## amorphous SiO2 with 4.1 OH per nm², RuO4 adsorbed on a full inhibitor layer of butyltrihydroxysilane (bound by Si(nBu)(OH)3 + H* → SiC4H11O2* + H2O; 2.8 per nm²), less one molecule per cell,, 1.45 nm² cell
rev-vdW-DF2//r2SCAN+rVV10 results
remark: not checked against measurements; one patch of a glass that a learned potential made; the slab has a lower form
molecular E_ads, negative for exothermic adsorption: -0.52 eV